Compound  Symmetry  System  Method  Result
Y4As3Sb  Cmmm  -  DFT-PBEsol  mean density of states in a window of roughly ±0.2 eV centred on E$_F$ 0.124 states/eV per atom; G$_{Hill}$ 48.45 GPa; Hill Young's modulus E$_H$ 120.3 GPa; VRH Poisson's ratio 0.241; longitudinal wave velocity of the polycrystalline aggregate 4.931 km/s; speed of sound (shear waves, polycrystal) 2.879 km/s
β-NiMn  -  +4.5% [111] uniaxial strain  DFT-PBEsol  mean density of states in a window of roughly ±0.2 eV centred on E$_F$ 0.784 states/eV per atom; average v$_F$ 3.236 10⁵ m/s; spin polarization ratio near the Fermi energy -63.60 %; max. atomic spin moment m$_s$ 3.454 Bohr magnetons; strain energy E$_s$ 18.73 meV atom⁻¹; axial stress under uniaxial loading (tensile positive) 10.74 GPa